When beta-Mo2N (uniaxially strained by +2.4% along [110]) is calculated with GGA-PBEsol, the reflectivity at 589 nm is 58.87 %, the n at 589 nm is 4.362 and the n at 193 nm is 1.398.

We ran DFT-LDA on nickel aluminum selenide (Ni5AlSe2) in I4/mmm, no. 139 and found that its reflectivity at 589 nm is 61.70 %, its n at 589 nm is 2.615, its extinction coefficient at 589 nm is 3.774, its n at 193 nm is 1.707 and its extinction coefficient at 193 nm is 1.628.

We ran GGA-PBEsol on NbGe7C8 in P3m1, no. 156 (at the lattice parameters of NbSi7C8) and found that its reflectivity at 589 nm is 27.85 %, its n at 589 nm is 3.216, its extinction coefficient at 589 nm is 0.236, its n at 193 nm is 3.923 and its extinction coefficient at 193 nm is 1.966.

We ran G0W0+BSE on SrCaS4 in P4/nbm and found that its reflectivity at 589 nm is 16.45 % and its n at 589 nm is 2.365.

We ran GGA-PBEsol on the Ru-Pd-Ni compound Ru4Pd4Ni in I4/mmm, no. 139 and found that its reflectivity at 589 nm is 77.66 %, its n at 589 nm is 2.635, its n at 193 nm is 0.790 and its extinction coefficient at 193 nm is 2.105.

When nickel aluminum silicide (Ni3AlSi2) in P4/mmm, no. 123 (under 2.5 GPa pressure) is calculated with r²SCAN-L, the reflectivity at 589 nm is 54.27 %, the n at 589 nm is 2.686, the extinction coefficient at 589 nm is 3.147, the n at 193 nm is 2.107 and the extinction coefficient at 193 nm is 3.243.

We ran rev-vdW-DF2 on In6TeSe2S3 in P3m1 and found that its reflectivity at 589 nm is 32.63 %, its n at 589 nm is 3.628, its extinction coefficient at 589 nm is 0.350, its n at 193 nm is 1.453 and its extinction coefficient at 193 nm is 2.063.

When B11 AuTi ((110)-plane biaxial strain: +1.5%) is calculated with r²SCAN, the reflectivity at 589 nm is 58.17 %, the n at 589 nm is 3.303, the extinction coefficient at 589 nm is 3.615, the n at 193 nm is 1.367 and the extinction coefficient at 193 nm is 2.250.

When W5Mo7 in P2/m (+2% biaxial strain in the (001) plane, other dimensions held) is calculated with GGA-PBEsol, the reflectivity at 589 nm is 59.64 %, the extinction coefficient at 589 nm is 3.819, the n at 193 nm is 0.829 and the extinction coefficient at 193 nm is 3.132.

When ZrRuSi in P-62m (+1.5% uniaxial strain along [11-20]) is calculated with GGA-PBEsol (remark: doubtful: the k-mesh, or the interpolation on it, may be too coarse), the reflectivity at 589 nm is 55.43 %, the n at 589 nm is 4.147 and the extinction coefficient at 589 nm is 3.275.

When ScB4N5 in Imm2, no. 44 is calculated with HSE12s, the reflectivity at 589 nm is 16.36 %, the n at 589 nm is 2.341, the extinction coefficient at 589 nm is 0.182, the n at 193 nm is 2.849 and the extinction coefficient at 193 nm is 0.561.

When Ba2KO6Br in R-3, no. 148 (at the lattice parameters of KBa2O6I) is calculated with GGA-PBEsol, the reflectivity at 589 nm is 14.32 %, the n at 589 nm is 2.213, the extinction coefficient at 589 nm is 0.088, the n at 193 nm is 2.598 and the extinction coefficient at 193 nm is 0.538.

We ran WC on zirconium niobium germanide (ZrNbGe2) in P-6m2, no. 187 (under 5 GPa pressure) and found that its reflectivity at 589 nm is 45.22 %, its n at 589 nm is 3.364, its extinction coefficient at 589 nm is 2.349, its n at 193 nm is 2.230 and its extinction coefficient at 193 nm is 2.205.

Experimentally, unstrained Al2MgO4 (spinel, Fd-3m) has a refractive index of 1.715 (typical value, natural gem). When normal spinel Al2MgO4 (uniaxially strained by -1.5% along [111]) is calculated with r²SCAN, the reflectivity at 589 nm is 6.509 %, the n at 589 nm is 1.685, the extinction coefficient at 589 nm is 0.000, the n at 193 nm is 1.982 and the extinction coefficient at 193 nm is 0.085.

We ran DFT-LDA on the Ir-Hg-Ga compound Ir4HgGa3 in P4/mmm, no. 123 and found that its reflectivity at 589 nm is 48.69 %, its n at 589 nm is 2.897, its extinction coefficient at 589 nm is 2.720, its n at 193 nm is 2.360 and its extinction coefficient at 193 nm is 2.266.

We ran G0W0+BSE on scandium indium oxide (Sc3InO6) in R3, no. 146 and found that its reflectivity at 589 nm is 13.55 % and its n at 589 nm is 2.165.

We ran r²SCAN on PdAuAg2Si6 in P2 and found that its reflectivity at 589 nm is 61.81 %, its n at 589 nm is 3.543, its extinction coefficient at 589 nm is 4.059, its n at 193 nm is 1.086 and its extinction coefficient at 193 nm is 2.213.

We ran GGA-PBEsol on Cd4CsN2As in P4/mmm, no. 123 (at the lattice parameters of CsZn4N2As) and found that its reflectivity at 589 nm is 39.04 %, its n at 589 nm is 3.953, its extinction coefficient at 589 nm is 1.187, its n at 193 nm is 1.444 and its extinction coefficient at 193 nm is 1.743.

When the Nb-Rh compound NbRh in P2/m, no. 10 is calculated with BEEF-vdW, the reflectivity at 589 nm is 61.50 %, the n at 589 nm is 3.367, the extinction coefficient at 589 nm is 3.989, the n at 193 nm is 0.925 and the extinction coefficient at 193 nm is 2.779.

When HfTa2Pt2S10 in C2/m (at 4.5 GPa) is calculated with MS1, the reflectivity at 589 nm is 37.95 %, the n at 589 nm is 3.215, the extinction coefficient at 589 nm is 1.720, the n at 193 nm is 2.198 and the extinction coefficient at 193 nm is 1.603.

We ran GGA-PBEsol on ZnHg2SeTe2 in P3m1, no. 156 (under 6 GPa pressure) and found that its reflectivity at 589 nm is 36.06 %, its n at 589 nm is 3.542, its n at 193 nm is 1.488 and its extinction coefficient at 193 nm is 2.226.

We ran SCAN on the Mn-Pt-In compound MnPt6In in P4/mmm, no. 123 (+5.4% shear, axes [110] and [001]) and found that its reflectivity at 589 nm is 60.22 %, its n at 589 nm is 3.599, its extinction coefficient at 589 nm is 3.877, its n at 193 nm is 1.702 and its extinction coefficient at 193 nm is 1.628.

When PtNO2F6 in Cmmm (at 4 GPa) is calculated with r²SCAN+D3(BJ), the reflectivity at 589 nm is 14.56 %, the n at 589 nm is 2.130, the extinction coefficient at 589 nm is 0.418, the n at 193 nm is 2.248 and the extinction coefficient at 193 nm is 0.736.

We ran DFT-LDA on PbBa4SeI2 in P2/m, no. 10 and found that its reflectivity at 589 nm is 24.73 %, its n at 589 nm is 2.443, its extinction coefficient at 589 nm is 1.062, its n at 193 nm is 1.401 and its extinction coefficient at 193 nm is 1.452.

When the Au-Sn compound Au5Sn in R32, no. 155 is calculated with MS-PBEl, the reflectivity at 589 nm is 69.08 %, the n at 589 nm is 1.780, the extinction coefficient at 589 nm is 3.911, the n at 193 nm is 1.613 and the extinction coefficient at 193 nm is 1.738.

When cadmium mercury zinc selenide (CdHg3Zn3Se7) in R3m, no. 160 is calculated with GGA-PBEsol, the reflectivity at 589 nm is 31.22 %, the n at 589 nm is 3.346, the extinction coefficient at 589 nm is 0.756, the n at 193 nm is 1.991 and the extinction coefficient at 193 nm is 1.729.

We ran r²SCAN on the Ti-Ir compound TiIr in Pm-3m, no. 221 (under 12 GPa pressure) and found that its reflectivity at 589 nm is 41.03 %, its extinction coefficient at 589 nm is 1.903 and its n at 193 nm is 1.067.

When In3GaP3Bi in Cm, no. 8 is calculated with HLE17, the reflectivity at 589 nm is 37.29 %, the n at 589 nm is 3.729, the extinction coefficient at 589 nm is 1.192, the n at 193 nm is 1.251 and the extinction coefficient at 193 nm is 2.261.

When hafnium palladium silicide (Hf2Pd3Si4) in P-3m1, no. 164 is calculated with N12, the reflectivity at 589 nm is 52.34 %, the n at 589 nm is 3.754, the extinction coefficient at 589 nm is 2.985, the n at 193 nm is 1.907 and the extinction coefficient at 193 nm is 2.099.

We ran GGA-PBEsol on tungsten niobium aluminum nitride (W3NbAl2N2) in P3m1, no. 156 (at the lattice parameters of Ti3NbAl2N2) and found that its reflectivity at 589 nm is 54.82 %, its n at 589 nm is 2.489, its extinction coefficient at 589 nm is 3.141, its n at 193 nm is 2.119 and its extinction coefficient at 193 nm is 2.431.

When Sn3TiSSe7 in Pm, no. 6 ((001)-plane biaxial strain: -2.4%) is calculated with rev-vdW-DF2, the reflectivity at 589 nm is 36.09 %, the n at 589 nm is 3.512, the extinction coefficient at 589 nm is 1.274, the n at 193 nm is 1.196 and the extinction coefficient at 193 nm is 2.386.

When nickel cadmium arsenide (Ni5CdAs) in P4/mmm, no. 123 is calculated with GGA-PBEsol, the reflectivity at 589 nm is 61.00 %, the n at 589 nm is 2.293, the extinction coefficient at 589 nm is 3.560, the n at 193 nm is 1.457 and the extinction coefficient at 193 nm is 1.867.